Calculated properties

crystal, symmetry, case, theory, remark, result
orthorhombic Fe4STe3, Pmm2, -1% biaxial strain in the (100) plane, PBEsol, -, atomic volume 19.8 A^3/atom
NiO, Fm-3m, -, TPSS, not the ground state, magnetic moment per atom 0.97 Bohr magnetons per atom